crystal & case & functional & remark & ΔE per atom relative to bulk metal [eV] & E$_{b}$ = (E$_{slab}$ + n E$_{atom}$ − E$_{cluster}$/slab)/n [eV] \\
\hline
cluster of 2 Pt atoms on adsorbate-free Si(100) in the p(2×2) buckled-dimer reconstruction & minimum-energy geometry found, adsorbate–surface reaction allowed & r2SCAN+rVV10 & this method missed its lab check; it reacts with the surface, and a lower structure may well be missing & 0.18 & 5.93 \\